{"compound": "Cu2ZnSnTe3Se", "space_group": "Cm", "system": "(001) surface", "method": "r2SCAN+rVV10", "E_surf [J m-2]": 0.5}
{"compound": "CsIrP(001) slab", "space_group": "#129", "method": "r2SCAN", "E_surf [J m-2]": 0.1}